Computed values

KAg2BiS3 (P-1), (010) surface by r2SCAN+rVV10 -> ionization energy 4.14 eV
zincblende CdS (F-43m), (331) surface plane by r2SCAN+rVV10 -> surface energy 0.72 J/m2
CuIn2AsTe2 (Cc) by DFT-r2SCAN -> volume 29.8 Å³/atom
Ba3Bi2Se6 (C2/m) by DFT-HSE06 -> computed band gap 1.24 eV